Calculated properties

clean α-Al2O3(0001), reaction Al* + 3 CH3OH(g) → Al vacancy holding 3 H + Al(OCH3)3(g) at a top Al atom (originally bonded to 3 O), 1.37 nm^2 surface supercell; r2SCAN+rVV10 (remark: this method missed its lab check on which materials etch); net reaction energy per atom removed: -0.46 eV
α-AlF3(01-12) with one added AlF3 unit, reaction Al* + 3 F* + PMe3(g) → AlF3(PMe3)(g) at the added Al atom (originally bonded to 5 F), 1.92 nm² cell; RPBE//r2SCAN+rVV10 (remark: not checked against measurements); net reaction energy per atom removed: 0.50 eV
β-ZrF4(100), reaction Zr* + 4 F* + 4 HBr(g) → Zr vacancy + ZrBr4(g) + 4 HF(g) at a top Zr atom (originally bonded to 6 F), 1.54 nm² cell; r2SCAN+rVV10 (remark: this method missed its lab check on which materials etch); net reaction energy per atom removed: 4.14 eV